Simulation summary

Task: estimate the PBE+D3(BJ) result for In2Ga2SSe3 in P3m1, no. 156.
Answer: volume 26.0 Å³ per atom